Computed values

LDA gives a bilayer of BiTeBr (Te-Bi-Br from the bottom) on BiTeBr (Br-Bi-Te from the bottom) in AcB AcB stacking (sites lettered from the bottom, anions in capitals) (remark: not checked against measurements) a total energy minus that of the AcB CbA stacking of -37.20 meV per unit cell, a vertical separation between the closest atomic planes of neighboring layers of 2.827 Å, an interlayer shear mode of rigid layers of 19.6 cm⁻¹ and a rigid-layer breathing mode frequency of 26.5 cm⁻¹.